Calculated properties

MoSSe3Ti (space group P3m1), +1.6% biaxial strain in the (0001) plane, other dimensions held by vdW-DF3-opt2 => density of states within about 0.2 eV of the Fermi level 0.382 states/eV per atom, energy relative to the unstrained cell 6.183 meV/atom, mean in-plane stress, positive in tension 3.024 GPa
PtTa (space group Cmcm) by optB86b-vdW => density of states within about 0.2 eV of the Fermi level 0.851 states/eV per atom, mean Fermi velocity 3.453 10⁵ m/s
Sn2Pb5Si (space group P3m1) by HSEsol => density of states within about 0.2 eV of the Fermi level 0.180 states/eV per atom
Hf2Pb (space group Cmcm) by HSE06 => density of states within about 0.2 eV of the Fermi level 0.579 states/eV per atom
Au3La2Zn (space group Pmm2) by EV93 => density of states within about 0.2 eV of the Fermi level 0.763 states/eV per atom
CuS2SeSn (space group C2/m), on the lattice of PdSnSeS2 by r²SCAN => density of states within about 0.2 eV of the Fermi level 0.445 states/eV per atom
CdSe3Sn2 (space group P-3m1) by PBEsol => density of states within about 0.2 eV of the Fermi level 0.034 states/eV per atom
B3Cr (space group R-3m), on the lattice of ReB3 by r²SCAN (remark: doubtful: the average over energy may be far from the value at the Fermi level itself, and can even change the other way) => density of states within about 0.2 eV of the Fermi level 0.361 states/eV per atom
PtIr (space group Pmmn) by r²SCAN => density of states within about 0.2 eV of the Fermi level 1.056 states/eV per atom, mean Fermi velocity 4.202 10⁵ m/s, Drude plasma energy (mean over directions) 6.936 eV, resistivity times mean free path, ρλ (mean over directions) 5.701 10⁻¹⁶ Ω m²
MoNbW4 (space group C2/m), +3% uniaxial strain along [010] by PBEsol => density of states within about 0.2 eV of the Fermi level 0.399 states/eV per atom, energy relative to the unstrained cell 14.55 meV/atom, uniaxial stress, positive in tension 9.750 GPa
AlCu4Rh (space group P4/mmm) by BEEF-vdW => density of states within about 0.2 eV of the Fermi level 0.537 states/eV per atom
NbTaV4 (space group F-43m), on the lattice of ZrNbV4 by HSE06 => density of states within about 0.2 eV of the Fermi level 1.432 states/eV per atom
OsV5 (space group Cmmm) by PBEsol => density of states within about 0.2 eV of the Fermi level 0.973 states/eV per atom, shear modulus (Hill average) 77.91 GPa, Young's modulus (Hill average) 210.9 GPa, Poisson's ratio (Hill average) 0.353, longitudinal speed of sound in a polycrystal 6.014 km/s, transverse speed of sound in a polycrystal 2.864 km/s
AsCoTe (space group Pmn2_1), on the lattice of IrAsTe by r2SCAN-L => density of states within about 0.2 eV of the Fermi level 0.212 states/eV per atom
TiMoS2Te2 (space group P3m1), +4.5% shear strain between [11-20] and [0001] by r2SCAN+D3(BJ) => density of states within about 0.2 eV of the Fermi level 0.241 states/eV per atom, energy relative to the unstrained cell 1.380 meV/atom, shear stress 0.370 GPa
CoGe2NiSi2 (space group R-3m) by OFR2 => density of states within about 0.2 eV of the Fermi level 0.195 states/eV per atom
Cd2LaS3 (space group P-3m1) by HSE06 => density of states within about 0.2 eV of the Fermi level 0.345 states/eV per atom, shear modulus (Hill average) 24.83 GPa, Young's modulus (Hill average) 64.96 GPa, elastic constant C11 79.92 GPa, elastic constant C12 37.32 GPa, elastic constant C13 42.22 GPa
rutile-type O2Os, +1.8% shear strain between [110] and [001] by HISS => density of states within about 0.2 eV of the Fermi level 0.118 states/eV per atom
CuY2Zn (space group P4/mmm) by PBEsol => density of states within about 0.2 eV of the Fermi level 0.913 states/eV per atom, mean Fermi velocity 3.045 10⁵ m/s, shear modulus (Hill average) 35.57 GPa, Young's modulus (Hill average) 91.60 GPa, elastic constant C11 110.7 GPa, elastic constant C12 53.07 GPa
Al3AsInN3 (space group Pm) by SCAN => density of states within about 0.2 eV of the Fermi level 0.063 states/eV per atom
BaSi2 (space group P6_3mc) by PBEsol => density of states within about 0.2 eV of the Fermi level 0.207 states/eV per atom, Drude plasma energy (in the basal plane) 1.912 eV, Drude plasma energy (along c) 1.891 eV, resistivity times mean free path, ρλ (mean over directions) 61.73 10⁻¹⁶ Ω m², resistivity times mean free path, ρλ (in the basal plane) 62.28 10⁻¹⁶ Ω m², resistivity times mean free path, ρλ (along c) 60.66 10⁻¹⁶ Ω m²
GeSiTa2Ti2 (space group P4mm) by vdW-DF-cx => density of states within about 0.2 eV of the Fermi level 0.581 states/eV per atom
OSnTi2 (space group Cmmm) by LDA => density of states within about 0.2 eV of the Fermi level 0.384 states/eV per atom, mean Fermi velocity 3.763 10⁵ m/s
Al3Cu2 (space group P-3m1) by TASK => density of states within about 0.2 eV of the Fermi level 0.182 states/eV per atom